We ran PET-OMat-S (machine-learned potential) on a (11-20)-oriented surface of hexagonal BaNiO3 (space group P63mc) (11.2 Å film) and found that its surface energy is 0.9 J/m2.
We ran GGA-PBEsol on a (1 0 1)-oriented surface of tetragonal TiNiCu2 (space group P4/nmm) (8.8 Å film) and found that its surface energy is 2.5 J/m2.